Calculated properties

| Crystal | Symmetry | Case | Method | Remark | Result |
|---|---|---|---|---|---|
| Cu2Ni3Ge2 | R-3m | (0001) surface, 12.3 Å film | optPBE-vdW | doubtful: it includes the strain energy of another functional's geometry | surface energy γ 1.2 J/m^2 |
| orthorhombic cadmium monoxide | No. 59 | - | DFT-r2SCAN | - | length of lattice vector c 4.928 Å |
| Ir2RhAl8 | - | (001) film, about 11 Å thick (on the ordered crystal's own axes) | DFT-HSE06 | - | work function φ 4.7 eV |
| rhombohedral Mg5Ni3O8 | No. 166 | point defect V_O[0] (next to 3 Mg and 3 Ni), 32-atom host supercell | DFT-r2SCAN | - | mean radial displacement of the defect's first coordination shell (positive outward) -0.018 Å; maximum displacement of a host atom from its unrelaxed position 0.093 Å |